DFT results

Within PW91, W2GeSi3 (010) (space group Amm2) (d_slab = 6.9 Å) is found to have a work function of 4.50 eV. Within rVV10, a two-dimensional (2D) nanosheet of TaHfS2Te2 (space group P2/m) (thickness of 2 layers) is found to have a work function of 4.75 eV. Within DFT (PBEsol), ZnRu2Ge (110) (space group P4/mmm) (d_slab = 6.3 Å) is found to have a work function of 4.79 eV. Within DFT-LDA, B32 AlLi (110) (d_slab = 4.5 Å) is found to have a work function of 3.82 eV.